Computed values

HfO2(001) (monoclinic, hydroxylated, bridging OH at 7.6 nm⁻²), Cl atom (bonded to Al; accepting an H bond from O; one of 2 alike) of intact adsorbed AlCl3, coverage 0.95 per nm²
functional: HSE06 ΔSCF on r2SCAN+rVV10 geometries
remark: not checked against measurements; at best metastable, as a reacted form is lower
Cl 2p3/2 XPS chemical shift referenced to the Cl atom bonded to Al in the free AlCl3 molecule: -2.18 eV

AlN, O substituting for N paired with Zn substituting for Al (O(N)–Zn(Al)), charge +1, spin 1/2, about Cs symmetry, nucleus: O with 3 Al at 1.88 to 1.91 Å and 1 Zn at 2.15 Å, part of the defect, 3.34 Å from the atom with the most spin
functional: HSE06 hybrid DFT
¹⁷O A_iso: 2.89 MHz
uniaxial hyperfine constant b of the oxygen-17 nucleus (A∥ = a + 2b): -0.69 MHz
nuclear quadrupole coupling constant of ¹⁷O: 0.80 MHz
asymmetry parameter of the electric-field-gradient (EFG) tensor: 0.04
Voronoi atomic spin population ρ: 0.000 electrons
atomic p spin population ρ_p (PAW sphere): 0.001 electrons